Computed values

When Ba5SrLa2In8 (space group I4/mmm) is calculated with WC (remark: doubtful: it includes the strain energy of another functional's geometry), the mixing energy relative to Sr3LaIn4 and Ba3LaIn4 in the P4/mmm structure is -4.308 meV atom⁻¹.